SevenNet-0 (machine-learned potential) run on kesterite-type SnCu2MgSe4, +3% shear deformation between [110] and [001] finished: strain-induced change in total energy = 1.322 meV per atom, τ_shear = 0.580 GPa
PET-OMat-S (machine-learned potential) run on zinc-blende BeO, -1.5% biaxial strain parallel to (001) finished: strain-induced change in total energy = 3.560 meV per atom, mean biaxial stress (tension positive) = -5.477 GPa
r2SCAN run on thortveitite (Sc2Si2O7) [C2/m], +1% uniaxial strain along [001] finished: strain-induced change in total energy = 0.644 meV per atom, uniaxial stress (tension positive) = 1.794 GPa
PBEsol run on Ga3PAs2 [I-4m2, #119], -1.2% biaxial strain parallel to (001) finished: strain-induced change in total energy = 2.628 meV per atom, mean biaxial stress (tension positive) = -1.539 GPa
MEAM (force field) run on L11 PtCu [R-3m], +3% biaxial strain in the (11-20) plane finished: strain-induced change in total energy = 19.12 meV per atom, mean biaxial stress (tension positive) = 7.208 GPa
PET-MAD-S 1.6+D3(BJ) (machine-learned potential) run on Al2In2PAs3 [P-4m2, #115], +1% biaxial strain parallel to (110) finished: strain-induced change in total energy = 1.434 meV per atom, mean biaxial stress (tension positive) = 0.909 GPa
SCAN+rVV10 run on ScGaAlN3 [Imm2], -1.5% uniaxial strain along [010] finished: strain-induced change in total energy = 2.263 meV per atom, uniaxial stress (tension positive) = -4.896 GPa
PBEsol run on Bi3Sr6IBr2 [C2/m, #12], +3% biaxial strain parallel to (001) finished: strain-induced change in total energy = 8.490 meV per atom, mean biaxial stress (tension positive) = 1.168 GPa